First-principles data

1. amorphous oxide with a metal composition of In:Ga:Zn = 1:3:6, Zn atom (bonded to 4 O and 1 H; to 4 O without the defect; 1.90 Å from the defect) at interstitial H (charge -1; as H on metal; nearest metals In at 1.8 Å, Zn at 1.9 Å, Zn at 2.5 Å, Zn at 3.0 Å and Zn at 3.0 Å): LAK on r²SCAN geometries (remark: such values missed their lab check; a learned potential made the glass; usually not the lowest form at this charge) ⁶⁷Zn NQCC (C_Q) 15.2 MHz
2. amorphous oxide with a metal composition of In:Ga:Zn = 3:1:1, Zn atom (bonded to 4 O at 1.84 to 2.01 Å), defect-free, quenched sample 8: DFT-r2SCAN (remark: such values missed their lab check; a learned potential made the glass; the sign means little, as η is near 1) ⁶⁷Zn NQCC (C_Q) 20.4 MHz, EFG asymmetry parameter η 0.90
3. a-Ga-Zn-O (cation ratio Ga:Zn = 1:5), Zn atom (bonded to 4 O at 1.98 to 2.05 Å), defect-free, quenched sample 7: HSE06 on r²SCAN geometries (remark: such values missed their lab check; a learned potential made the glass) ⁶⁷Zn NQCC (C_Q) -16.8 MHz
4. a-Ga-Zn-O (cation ratio Ga:Zn = 2:1), Zn atom (bonded to 4 O; to 5 O without the defect; 2.87 Å from the defect) at an O vacancy holding one H (charge +1; as H on metal; the missing O was bonded to 2 Ga and 1 Zn; nearest metals Ga at 1.7 Å, Zn at 2.0 Å, Ga at 2.5 Å, Zn at 2.9 Å and Ga at 3.1 Å): HSE06 on r²SCAN geometries (remark: such values missed their lab check; a learned potential made the glass; includes a lasting rearrangement of the glass) ⁶⁷Zn NQCC (C_Q) 22.4 MHz
5. a-Ga-Zn-O (cation ratio Ga:Zn = 1:2), Zn atom (bonded to 4 O; 3.25 Å from the defect) at an O vacancy holding one H (charge +1; as H on metal; the missing O was bonded to 1 Ga and 3 Zn; nearest metals Zn at 1.7 Å, Zn at 2.3 Å, Zn at 2.5 Å, Zn at 2.6 Å and Ga at 3.3 Å): DFT-r2SCAN (remark: such values missed their lab check; a learned potential made the glass; includes a lasting rearrangement of the glass) ⁶⁷Zn NQCC (C_Q) -14.0 MHz, EFG asymmetry parameter η 0.40
6. amorphous oxide with a metal composition of In:Ga:Zn = 1:3:2, Zn atom (bonded to 4 O at 1.97 to 2.04 Å), defect-free, quenched sample 6: DFT-r2SCAN (remark: such values missed their lab check; a learned potential made the glass) ⁶⁷Zn NQCC (C_Q) 27.8 MHz, EFG asymmetry parameter η 0.24
7. amorphous In-Ga-Zn oxide (In:Ga:Zn = 2:3:1), Zn atom (bonded to 4 O; 3.28 Å from the defect) at interstitial H (charge -1; as H on metal; nearest metals Ga at 1.7 Å, In at 1.9 Å, Ga at 2.8 Å, Ga at 3.0 Å and Ga at 3.0 Å): HSE06 on r²SCAN geometries (remark: such values missed their lab check; a learned potential made the glass; usually not the lowest form at this charge; the sign means little, as η is near 1) ⁶⁷Zn NQCC (C_Q) -20.7 MHz
8. a-In-Zn-O (cation ratio In:Zn = 1:3), Zn atom (bonded to 4 O; 2.80 Å from the defect) at an O vacancy holding one H (charge -1; as H on metal; the missing O was bonded to 2 In and 2 Zn; nearest metals Zn at 2.1 Å, In at 2.2 Å, In at 2.3 Å, Zn at 2.8 Å and Zn at 3.0 Å): HSE06 on r²SCAN geometries (remark: such values missed their lab check; a learned potential made the glass; it may ionize in a larger cell; metals trap two of the electrons, and in HSE06 such forms are almost never as stable as charge +1) ⁶⁷Zn NQCC (C_Q) -25.5 MHz
9. amorphous oxide with a metal composition of In:Ga:Zn = 2:1:3, Zn atom (bonded to 4 O at 1.90 to 2.09 Å), defect-free, quenched sample 5: HSE06 on r²SCAN geometries (remark: such values missed their lab check; a learned potential made the glass) ⁶⁷Zn NQCC (C_Q) 25.6 MHz
10. a-InGaZnO$_4$ obtained at a quenching rate of 3 K ps⁻¹, Zn atom (bonded to 4 O at 1.90 to 2.11 Å), defect-free, quenched sample 6: HSE06 on r²SCAN geometries (remark: such values missed their lab check; a learned potential made the glass) ⁶⁷Zn NQCC (C_Q) 25.9 MHz
11. amorphous oxide with a metal composition of In:Ga:Zn = 1:1:4, Zn atom (neighbours O at 1.93, 1.94 and 2.05 Å; H at 1.86 Å; nearest metal Zn at 2.91 Å; 1.86 Å from the defect) at an O vacancy holding one H (charge +1; as H on metal; the missing O was bonded to 2 In and 2 Zn; nearest metals In at 1.9 Å, Zn at 2.0 Å, Zn at 2.2 Å, In at 3.0 Å and Ga at 3.0 Å): HSE06 on r²SCAN geometries (remark: such values missed their lab check; a learned potential made the glass) ⁶⁷Zn NQCC (C_Q) 31.1 MHz, EFG asymmetry parameter η 0.30
12. a-Ga-Zn-O (cation ratio Ga:Zn = 1:1), Zn atom (bonded to 4 O; 3.10 Å from the defect) at interstitial H (charge +1; as a hydroxyl; nearest metals Ga at 2.4 Å, Ga at 2.5 Å, Zn at 2.8 Å, Zn at 2.8 Å and Ga at 3.0 Å): DFT-r2SCAN (remark: such values missed their lab check; a learned potential made the glass) ⁶⁷Zn NQCC (C_Q) 5.8 MHz, EFG asymmetry parameter η 0.50
13. amorphous Ga-Zn oxide (Ga:Zn = 5:1), Zn atom (bonded to 4 O and 1 H; to 4 O without the defect; 2.15 Å from the defect) at an O vacancy with one H 3.9 Å away (charge -1; as H on metal; the missing O was bonded to 2 Ga and 2 Zn; the metals nearest to the vacant site are Ga at 1.4 Å, Ga at 1.7 Å, Ga at 2.1 Å, Ga at 3.0 Å and Ga at 3.6 Å): LAK on r²SCAN geometries (remark: such values missed their lab check; a learned potential made the glass; metals trap two of the electrons) ⁶⁷Zn NQCC (C_Q) 26.5 MHz
14. amorphous oxide with a metal composition of In:Ga:Zn = 4:1:1, Zn atom (bonded to 4 O at 1.94 to 2.05 Å), defect-free, quenched sample 7: DFT-r2SCAN (remark: such values missed their lab check; a learned potential made the glass) ⁶⁷Zn NQCC (C_Q) 15.1 MHz, EFG asymmetry parameter η 0.44
15. amorphous oxide with a metal composition of In:Ga:Zn = 1:1:2, Zn atom (bonded to 4 O; 2.40 Å from the defect) at interstitial H (charge -1; as a hydroxyl; nearest metals Zn at 2.4 Å, Zn at 2.5 Å, Zn at 2.5 Å, Ga at 2.5 Å and Zn at 2.9 Å): LAK on r²SCAN geometries (remark: such values missed their lab check; a learned potential made the glass; it may ionize in a larger cell; metals trap two of the electrons, and in HSE06 such forms are almost never as stable as charge +1) ⁶⁷Zn NQCC (C_Q) -18.0 MHz
16. amorphous oxide with a metal composition of In:Ga:Zn = 10:1:1, Zn atom (bonded to 4 O; 3.68 Å from the defect) at an O vacancy holding two H (charge 0; as two H on metals; the missing O was bonded to 2 Ga and 1 Zn; nearest metals Ga at 1.6 Å, Ga at 2.1 Å, Zn at 2.1 Å, Ga at 3.2 Å and In at 3.5 Å): DFT-r2SCAN (remark: such values missed their lab check; a learned potential made the glass; includes a lasting rearrangement of the glass) ⁶⁷Zn NQCC (C_Q) 22.7 MHz, EFG asymmetry parameter η 0.26
17. a-In-Zn-O (cation ratio In:Zn = 1:5), Zn atom (bonded to 4 O; 2.54 Å from the defect) at an O vacancy holding two H (charge 0; as two H on metals; the missing O was bonded to 2 In and 2 Zn; nearest metals Zn at 1.9 Å, In at 2.2 Å, In at 2.5 Å, Zn at 2.7 Å and Zn at 3.6 Å): LAK on r²SCAN geometries (remark: such values missed their lab check; a learned potential made the glass; the sign means little, as η is near 1) ⁶⁷Zn NQCC (C_Q) 21.0 MHz
18. a-In-Zn-O (cation ratio In:Zn = 1:2), Zn atom (bonded to 4 O; 3.11 Å from the defect) at interstitial H (charge -1; as H on metal; nearest metals In at 1.9 Å, In at 2.0 Å, Zn at 2.8 Å, In at 2.9 Å and Zn at 3.1 Å): LAK on r²SCAN geometries (remark: such values missed their lab check; a learned potential made the glass; usually not the lowest form at this charge) ⁶⁷Zn NQCC (C_Q) 20.9 MHz
19. a-In-Zn-O (cation ratio In:Zn = 2:1), Zn atom (bonded to 4 O; 3.16 Å from the defect) at an O vacancy holding one H (charge +1; as H on metal; the missing O was bonded to 3 In; nearest metals In at 2.1 Å, In at 2.2 Å, In at 2.5 Å, Zn at 3.1 Å and Zn at 3.1 Å): DFT-r2SCAN (remark: such values missed their lab check; a learned potential made the glass) ⁶⁷Zn NQCC (C_Q) -16.2 MHz, EFG asymmetry parameter η 0.45
20. a-In-Zn-O (cation ratio In:Zn = 5:1), Zn atom (bonded to 4 O; 2.75 Å from the defect) at an O vacancy holding one H (charge -1; as H on metal; the missing O was bonded to 3 In; nearest metals In at 1.7 Å, In at 2.0 Å, In at 2.3 Å, In at 2.9 Å and Zn at 3.4 Å): LAK on r²SCAN geometries (remark: such values missed their lab check; a learned potential made the glass; the structure isn't a minimum in HSE06; it may ionize in a larger cell; metals trap two of the electrons, and in HSE06 such forms are almost never as stable as charge +1) ⁶⁷Zn NQCC (C_Q) -18.4 MHz
21. amorphous In-Zn oxide (In:Zn = 1:1), Zn atom (bonded to 3 O at 1.87 to 1.93 Å), defect-free, quenched sample 5: HSE06 on r²SCAN geometries (remark: such values missed their lab check; a learned potential made the glass) ⁶⁷Zn NQCC (C_Q) 52.1 MHz
22. amorphous oxide with a metal composition of In:Ga:Zn = 2:1:2, Zn atom (bonded to 4 O at 1.96 to 2.00 Å), defect-free, quenched sample 6: DFT-r2SCAN (remark: such values missed their lab check; a learned potential made the glass) ⁶⁷Zn NQCC (C_Q) 11.9 MHz, EFG asymmetry parameter η 0.75
23. amorphous oxide with a metal composition of In:Ga:Zn = 1:2:1, Zn atom (bonded to 4 O; 3.53 Å from the defect) at an O vacancy holding one H (charge +1; as H on metal; the missing O was bonded to 1 In, 1 Ga and 1 Zn; nearest metals Ga at 1.8 Å, Zn at 2.3 Å, In at 2.6 Å, Ga at 3.2 Å and Zn at 3.3 Å): DFT-r2SCAN (remark: such values missed their lab check; a learned potential made the glass) ⁶⁷Zn NQCC (C_Q) 23.3 MHz, EFG asymmetry parameter η 0.22